[rev-vdW-DF2] ZrNbMo4S12 (space group Cm) (remark: doubtful: it includes the strain energy of another functional's geometry): ΔE_mix vs. Cm NbMo₂S₆ and Cm ZrMo₂S₆ = 2.784 meV/atom
[DFT-r2SCAN] ordered Zr₀.₅Ti₀.₅Se₂ (space group P2/m), -1.5% biaxial strain in the (100) plane: near-Fermi-level density of states (DOS, window half-width ≈ 0.4 eV) = 0.196 states/eV per atom
[HSE06@PBE] ordered CdS₀.₂₅Se₀.₅Te₀.₂₅ (space group P3m1), Cd_Se[0] defect (site 2 of 2), supercell of 32 atoms: calculated width of the largest electronic gap close to E_F = 0.695 eV, calculated energy separation between the highest filled and lowest empty states = 0.429 eV
[DFT-PBE] ordered Cd₀.₆Zn₀.₄S (space group Cm): smallest interatomic separation = 2.356 Å
[PBE+D3] Al3PAs2 (space group I-4m2), (100) surface, 5.9 Å film: calculated E_g^dir = 0.541 eV
[SevenNet-0+D3(BJ) (machine-learned potential)] ordered Sn₀.₂₅Ge₀.₂₅Si₀.₅O₂ (space group P1): formation energy from the elements = -2.19 eV/atom
[r²SCAN+rVV10] BaPbHfZrO₆ (space group Pmmm) (remark: doubtful): harmonic mean of the directional hole effective masses = 0.576 m_e
[DFT (LDA)] ScGaAl2N4 (space group P3m1), neutral N vacancy (next to 3 Ga and 1 Sc), 32-atom cell, from the pure elements (remark: doubtful: it includes the strain energy of another functional's geometry): defect formation enthalpy ΔH_f = 3.53 eV
[optB88-vdW] Janus PtSSe (space group P3m1), isolated sheet, 2-layer slab (remark: doubtful): ionisation energy = 5.93 eV
[DFT-PBE] phenacite-type Ge₃N₄(0001), t_film = 6.2 Å: E_vac − E_CBM = 5.12 eV
[PBEsol+D3] RbCl(1 1 0) (space group Pm3̄m), t_film = 16.5 Å: E_surf = 0.40 J/m²
[DFT-PBEsol] InBP₂ (space group R3m), P_In[0] defect, 28-atom cell, chemical potentials of the pure elements: defect formation enthalpy ΔH_f = -0.65 eV
[PW91] ordered Ga₀.₇₅Al₀.₂₅As₀.₅Sb₀.₅ (space group R3m), v_Sb[0] defect (next to 4 Ga), supercell of 32 atoms: calculated energy separation between the highest filled and lowest empty states = 0.000 eV
[DFT-PBEsol] double perovskite Sr₂CuWO₆: net spin moment = 0.08 μB per atom
[rSCAN] ordered Sc₀.₂₅In₀.₂₅Al₀.₅N (space group I4̄), Cd_Al defect (site 1 of 2), 25% Cd doping, -1% biaxial strain in the (001) plane: total spin magnetic moment of the cell = 1 Bohr magnetons, largest local spin magnetic moment μ_spin = 0.162 Bohr magnetons
[DFT-PBE] MgSiO₃(0 0 1) (space group Pnma), t_film = 7.2 Å: ionisation energy = 6.65 eV
[DFT-PBEsol] Ca₄In₂N (space group I4₁/amd): near-Fermi-level density of states (DOS, window half-width ≈ 0.4 eV) = 0.308 states/eV per atom
[DFT (LDA)] anatase IrO₂(1 1 0), t_film = 4.1 Å: near-Fermi-level density of states (DOS, window half-width ≈ 0.2 eV) = 0.881 states/eV per atom
[DFT-r2SCAN] Bi3SbTe6 (space group Cm), sheet, 3 layers: calculated electronic band gap = 0.57 eV
[DFT-PBEsol] ZrTa7C8 (space group I4/mmm), neutral Ta vacancy (site 2 of 3), 32-atom cell: average outward breathing displacement of the defect's nearest neighbours = 0.023 Å, largest displacement magnitude among host-lattice atoms = 0.078 Å
[DFT-PBE] LaAlO₃ (space group I4/mcm), v_O[0] defect (site 2 of 2), supercell of 40 atoms: average outward breathing displacement of the defect's nearest neighbours = 0.001 Å, largest displacement magnitude among host-lattice atoms = 0.029 Å
[DFT-PBE] B₄N₃P (space group Cm): aggregate compressional wave velocity V_P = 13.77 km s⁻¹, transverse acoustic velocity v_T in polycrystalline form = 8.886 km s⁻¹, Debye temperature from elastic constants = 1494 K
[DFT-PBE] RhCo (space group P63/mmc): near-Fermi-level density of states (DOS, window half-width ≈ 0.2 eV) = 1.379 states/eV per atom, Fermi-surface average of v_F = 2.903 10⁵ m/s, spin polarization ratio near the Fermi energy = -28.15 %, largest local spin magnetic moment μ_spin = 1.929 Bohr magnetons
[DFT (LDA)] ordered TiSi₀.₅Ge₀.₅(1 0 0) (space group C2/m), t_film = 6.5 Å: work function φ = 3.90 eV
[DFT-r2SCAN] Ta₂W (space group P4/mmm), vanadium on the Ta site (next to 8 Ta), 1 of 16 replaced: a-axis lattice constant = 3.237 Å, lattice constant c = 9.800 Å, average of the 8 shortest interatomic distances from the doping site = 2.828 Å, relative variation of the volume per atom = -1.024 %
[DFT (LDA)] Au(1 1 1), t_film = 7.1 Å: near-Fermi-level density of states (DOS, window half-width ≈ 0.2 eV) = 0.322 states/eV per atom
[HSE06@PBE] Zn₆SSe₃Te₂ (space group P3m1): calculated width of the largest electronic gap close to E_F = 1.119 eV, calculated energy separation between the highest filled and lowest empty states = 1.119 eV
[DFT (LDA)] TiN, As_N defect, 1 of 16 replaced: near-Fermi-level density of states (DOS, window half-width ≈ 0.4 eV) = 0.416 states/eV per atom
[DFT-PBEsol] CdZnSe2 (space group P3m1), Bi substituting for Se (next to 3 Cd and 1 Zn), 1 in 16: ΔE_sub = 2.55 eV
[DFT-r2SCAN] insoluble anhydrite (CaSO₄), (1 0 0) slab, t_film = 10.5 Å: mean nearest-neighbour distance = 1.623 Å, film thickness (nucleus to nucleus) = 9.297 Å, smallest interatomic separation = 1.457 Å
[DFT-HSE06] ordered AlP₀.₅As₀.₅(112̄0) (space group P3m1), t_film = 11.9 Å: calculated E_g^dir = 2.370 eV
[DFT-PBEsol] ordered In₁.₅Ga₀.₅O₃ (space group R3), Zn_In defect (site 1 of 3), 1 of 12 replaced: largest local spin magnetic moment μ_spin = 0.099 Bohr magnetons